Simulation summary

## PbCdO4H2 [P21/c]
HSE06 results
theoretical lowest direct bandgap: 1.54 eV
theoretical band gap with SOC: 1.56 eV

## calcium aluminum antimonide (Ca3AlSb3) [Pnma]
HSE06 results
theoretical band gap: 0.75 eV
experiment: band gap = 0.65 eV

## nickel scandium selenide (NiSc2Se5) [Cm]
r²SCAN+rVV10 results
formation energy from the elements: -1.30 eV per atom

## PtSi2As4 [P-1], NSP calculation
r²SCAN+rVV10 results
volume: 21.4 Å³ per atom

## lithium titanium vanadium nitride (Li2Ti2VN5) [P-1]
r²SCAN results
density: 3.54 g/cm^3
energy relative to competing phases: 5 meV per atom
cohesive energy Ec: 5.49 eV per atom

## Lu6MnCo9Si2 [P-3m1]
r²SCAN results
shear modulus: 61 GPa
modulus of elasticity in tension: 157 GPa

## PaMn2Ga2 [I4/mmm], (102) surface
r²SCAN results
E_surf: 1.81 J/m²

## Mn3SiSe5 [Pmn21]
r²SCAN+rVV10 results
volume: 21.9 Å³ per atom

## In2SbTe2 [Pm]
r²SCAN+rVV10 results
net magnetic moment μ: 0.00 Bohr magnetons per atom

## Z phase (NbCrN)
PBEsol results
net magnetic moment μ: 0.00 Bohr magnetons per atom

## ZrF4 [Cmcm], (021) surface
r²SCAN+rVV10 results
remark: perhaps lowered by a distortion
E_surf: 0.31 J/m²

## copper magnesium aluminum telluride (CuMg2AlTe4) [I-42m]
r²SCAN+rVV10 results
bulk modulus B: 47 GPa

## NaBiSn2Te4 [P4/mmm], (100) surface
r²SCAN+rVV10 results
E_surf: 0.31 J/m²

## MoSnInCdO6 [R3]
r²SCAN+U results
density: 7.12 g/cm^3

## Mg3O2S [Cmcm]
r²SCAN+rVV10 results
volume: 12.8 Å³ per atom

## Ag3SbO3 [C2/m]
r²SCAN+rVV10 results
volume: 15.0 Å³ per atom